crystal	space group	method	net spin moment [μB/atom]
Ca2Lu3GaSi2O12	I41/acd	r2SCAN meta-GGA	0.00